DFT results

tetragonal Ba$_2$AgLiTe$_2$F$_2$ (#115), +6.75% shear deformation between [001] and [100] / DFT-r2SCAN / theoretical smallest valence-to-conduction band gap at the same k-point 2.483 eV
V2Te9 (C2/c) / r2SCAN+D3(BJ) / theoretical smallest valence-to-conduction band gap at the same k-point 0.360 eV
TiSn3O8 (Immm), +1% biaxial strain in the (001) plane / DFT-HSE06 / theoretical smallest valence-to-conduction band gap at the same k-point 3.625 eV / hole eff. mass (directional harmonic avg.) 1.539 mₑ / ΔE vs. the undeformed cell 3.727 meV atom⁻¹ / average of the two in-plane principal stresses (tension taken as positive) 5.512 GPa
rhombohedral COSe (#160) / GLLB-SC / theoretical smallest valence-to-conduction band gap at the same k-point 6.492 eV